| compound | case | theory | remark | average first-shell distance around germanium [Å] | Ge off-centering distance [Å] | magnetic moment per impurity atom [Bohr magnetons] | average first-shell distance around the replaced atom in the undoped lattice [Å] |
|---|---|---|---|---|---|---|---|
| F-43m AlAs host with germanium incorporated at 1.56% of the aluminum lattice positions (3.4×10²⁰ cm⁻³) | periodic dopant array, charge state q = 0, cell fixed to the undoped r2SCAN lattice, local symmetry -43m | r2SCAN | not checked against measurements | 2.531 | 0.00 | 0.63 | 2.459 |